{"compound": "(11-20) MnFePdNi surface", "space_group": "P3m1", "system": "7.7 Å film", "method": "r²SCAN", "magnetic moment [μB/atom]": 2.0}
{"compound": "(100) Co5Ag3 surface", "space_group": "Imm2", "system": "3.9 Å film", "method": "PBEsol", "magnetic moment [μB/atom]": 1.1}
{"compound": "(110) Co2NiCu2 surface", "space_group": "I4mm", "system": "5.2 Å film", "method": "HSE06", "remark": "doubtful: the cells may be in different spin or electronic states, so their differences needn't come from the stated change", "magnetic moment [μB/atom]": 0.9}
{"compound": "(101) Fe2CoB2 surface", "space_group": "P4/mbm", "system": "5.0 Å film", "method": "PBEsol", "magnetic moment [μB/atom]": 0.8}
{"compound": "(0001) Fe2Ga3 surface", "space_group": "P-3m1", "system": "9.8 Å film", "method": "HSE06", "magnetic moment [μB/atom]": 1.2}
{"compound": "(100) CeTiGe surface", "space_group": "P4/nmm", "system": "8.0 Å film", "method": "PBEsol+SOC", "magnetic moment [μB/atom]": 0.3}
{"compound": "(10-11) SrMn2F6 surface", "space_group": "P-31m", "system": "10.5 Å film", "method": "PBEsol", "magnetic moment [μB/atom]": 1.1}
{"compound": "CoPtCuAl5", "space_group": "P4mm", "system": "(110) surface, 10.0 Å film", "method": "HSE06", "magnetic moment [μB/atom]": 0.1}
{"compound": "HfMoSn2Se8", "space_group": "C2/m", "method": "HSE06", "remark": "not the ground state", "magnetic moment [μB/atom]": 0.2}
{"compound": "(100) BaCuCrAs2 surface", "space_group": "I-4m2", "system": "4.1 Å film", "method": "HISS", "magnetic moment [μB/atom]": 0.6}
{"compound": "DyAu2In", "space_group": "Fm-3m", "method": "HSE06", "magnetic moment [μB/atom]": 1.3}
{"compound": "(010) Rh6NiAl5 surface", "space_group": "Cmmm", "system": "12.6 Å film", "method": "HSE06", "magnetic moment [μB/atom]": 0.2}
{"compound": "TiCo8", "space_group": "I4/mmm", "system": "(110) surface, 10.5 Å film", "method": "PBEsol", "magnetic moment [μB/atom]": 1.2}
{"compound": "VOCl", "space_group": "Pmmn", "method": "r²SCAN+rVV10", "magnetic moment [μB/atom]": 0.7}
{"compound": "Mn2GeBr6", "space_group": "C2/m", "method": "rVV10", "magnetic moment [μB/atom]": 1.1}
{"compound": "(11-20) CuO2Br surface", "space_group": "R-3m", "system": "4.7 Å film", "method": "PBEsol", "magnetic moment [μB/atom]": 0.1}